HSE predicts that tetragonal HfOS (P4/nmm) has a calculated direct gap E_g^dir of 1.96 eV.

r2SCAN+rVV10 gives monoclinic GaInSe3S2 (Cc) a calculated direct gap E_g^dir of 1.84 eV.

HSE gives tetragonal lithium beryllium indium telluride (LiBe2InTe4) (I-4) a calculated direct gap E_g^dir of 2.06 eV.

HSE predicts that monoclinic MoBO3 (C2/c) has a calculated direct gap E_g^dir of 2.73 eV, a calculated E_gap with SO coupling of 2.69 eV, a ρ_calc of 5.90 g/cm3 and a decomposition energy (negative if stable) of 14 meV/atom.